First-principles data

WTiMo2C4 in Pmm2, orthorhombic by DFT (r2SCAN) → mean density of states in a window of roughly ±0.2 eV centred on E_F 0.492 states/eV per atom
MoWGe4 in Cmmm by SCAN+rVV10 → mean density of states in a window of roughly ±0.2 eV centred on E_F 0.160 states/eV per atom
HfZr3Ag2 in P4mm, tetragonal by hybrid DFT (HSE06) → mean density of states in a window of roughly ±0.2 eV centred on E_F 0.372 states/eV per atom, Voigt–Reuss–Hill shear modulus 49.88 GPa, E_Hill 129.6 GPa, elastic constant C11 178.7 GPa, elastic constant C12 55.68 GPa, elastic constant C13 88.91 GPa
SnSi7 in P3m1, trigonal, -0.8% uniaxial deformation along [1-100] by vdW-DF3-opt1 → mean density of states in a window of roughly ±0.2 eV centred on E_F 0.099 states/eV per atom
SrCaMn4Ge4 in Cmmm by HSEsol → mean density of states in a window of roughly ±0.2 eV centred on E_F 0.284 states/eV per atom, spin polarization P close to the Fermi level -29.98 %, largest atomic spin magnetic moment 4.250 Bohr magnetons
MgPt5 in Cmmm, +1.5% uniaxial strain along [100] by mBEEF → mean density of states in a window of roughly ±0.2 eV centred on E_F 0.732 states/eV per atom
CoAl7 in P2/m, monoclinic by WC → mean density of states in a window of roughly ±0.2 eV centred on E_F 0.457 states/eV per atom
TaMoPt4 in Pmmm by hybrid DFT (HSE06) → mean density of states in a window of roughly ±0.2 eV centred on E_F 0.411 states/eV per atom, Voigt–Reuss–Hill shear modulus 141.5 GPa, E_Hill 366.0 GPa, Poisson's ratio (Voigt–Reuss–Hill average) 0.293, isotropic aggregate V_P 5.026 km s⁻¹, transverse sound velocity v_t of the polycrystalline aggregate 2.719 km s⁻¹
Hf2PdAu3 in P4mm, tetragonal by DFT (r2SCAN) → mean density of states in a window of roughly ±0.2 eV centred on E_F 0.248 states/eV per atom, Drude plasma energy ħω_p averaged over directions 3.459 eV, intraband plasma energy for polarisation parallel to the basal plane 4.149 eV, Drude plasma energy ħω_p along the c axis 1.211 eV, ρ × λ (directional average) 25.31 10⁻¹⁶ Ω m², ρλ perpendicular to the c-axis 17.65 10⁻¹⁶ Ω m²
Pt2Ag3 in R-3m, rhombohedral by r2SCAN+rVV10 → mean density of states in a window of roughly ±0.2 eV centred on E_F 0.356 states/eV per atom
full-Heusler MnCo2Al by PBEsol+SOC → mean density of states in a window of roughly ±0.2 eV centred on E_F 0.548 states/eV per atom, largest atomic spin magnetic moment 2.636 Bohr magnetons, highest atom-resolved orbital moment m_L in absolute value 0.015 Bohr magnetons
GeSi5C2 in Amm2, orthorhombic, at the lattice parameters of SnSi5C2 by DFT (r2SCAN) → mean density of states in a window of roughly ±0.2 eV centred on E_F 0.187 states/eV per atom
VW2 in I4/mmm, +1.5% shear strain between [001] and [110] by rev-vdW-DF2 → mean density of states in a window of roughly ±0.2 eV centred on E_F 0.454 states/eV per atom, mean carrier speed at the Fermi energy 6.860 10⁵ m/s, ΔE vs. the undeformed cell 1.118 meV/atom, shear stress 1.537 GPa
ScCo2Al in Fm-3m, cubic, at the lattice parameters of ScCo2Sn by v2-sregTM → mean density of states in a window of roughly ±0.2 eV centred on E_F 0.232 states/eV per atom, mean carrier speed at the Fermi energy 2.832 10⁵ m/s, largest atomic spin magnetic moment 0.001 Bohr magnetons
TiMoSi in Fmmm, orthorhombic by DFT-PBEsol → mean density of states in a window of roughly ±0.2 eV centred on E_F 0.842 states/eV per atom, Voigt–Reuss–Hill shear modulus 117.5 GPa, E_Hill 295.2 GPa, Drude plasma energy ħω_p averaged over directions 3.507 eV, ρ × λ (directional average) 12.99 10⁻¹⁶ Ω m², Poisson's ratio (Voigt–Reuss–Hill average) 0.257
ZrIr2Zn in P4/mmm, tetragonal by hybrid DFT (HSE06) → mean density of states in a window of roughly ±0.2 eV centred on E_F 0.155 states/eV per atom, mean carrier speed at the Fermi energy 5.698 10⁵ m/s